Simulation summary

| Compound | System | Method | Remark | C_Q(⁷¹Ga) [MHz] |
|---|---|---|---|---|
| amorphous InGaZnO4 | Ga atom (bonded to 4 O; 3.50 Å from the defect) at interstitial H (charge -1; as H on metal; nearest metals Ga at 1.6 Å, In at 2.1 Å, In at 2.7 Å, Zn at 3.3 Å and In at 3.4 Å) | HSE06 on r2SCAN geometries | such values missed their lab check; a learned potential made the glass; usually not the lowest form at this charge | 30.6 |